compound & space group & functional & formation energy [eV/atom] \\
\hline
BaSr2Fe2PbO9 & P-3m1 & r2SCAN meta-GGA & -2.11 \\